* BaGe2O2N2 in Pbcn: r2SCAN + SOC valence-band spin splitting 0.00 meV, VB spin-splitting coefficient α 0.00 eV Å, spin-orbit-induced spin splitting in the conduction band 0.00 meV, conduction band spin splitting parameter α_c 0.00 eV Å